- AgAuZn₂ (Fm3̄m): r²SCAN with the coupling to phonons Sommerfeld coefficient γ in r2SCAN 3.15 mJ/(mol K²)
- LaCuGe3 (I4mm): r²SCAN with the coupling to phonons Sommerfeld coefficient γ in r2SCAN 5.87 mJ/(mol K²)